Computed values

At the r²SCAN+rVV10 level, the reaction N-H* + WOCl4 → N-WOCl3* + HCl on amorphous Si3N4 with 4.3 NH2 and 4.3 NH per nm² (1.16 nm² cell) (remark: its edge-sharing tetrahedra may be unusually reactive; one patch of a glass that a learned potential made; the slab has a lower form) shows a W–N bond length of the newly formed bond in the product of 1.88 Å.